Calculated properties

compound	case	theory	remark	C_Q (e²qQ/h) of ¹⁷O [MHz]
amorphous InGaZnO4 quenched at 270 K/ps	O atom (bonded to 1 In and 2 Ga; 3.87 Å from the defect) at an O vacancy holding one H (charge +1; as H on metal; the missing O was bonded to 1 In and 2 Ga; nearest metals Ga at 1.8 Å, Ga at 2.0 Å, In at 2.5 Å, In at 3.2 Å and Zn at 3.2 Å)	LAK on r2SCAN geometries	such values missed their lab check; a learned potential made the glass; includes a lasting rearrangement of the glass	5.99
amorphous In-Ga-Zn oxide (In:Ga:Zn = 3:1:2)	O atom (bonded to 3 In and 1 Zn; 3.78 Å from the defect) at an O vacancy holding two H (charge +2; as one H on metal and a hydroxyl; the missing O was bonded to 2 In and 1 Ga; nearest metals Ga at 1.8 Å, In at 2.2 Å, In at 2.4 Å, Ga at 3.4 Å and Zn at 3.5 Å)	HSE06 on r2SCAN geometries	such values missed their lab check; a learned potential made the glass; the sign means little, as η is near 1	1.47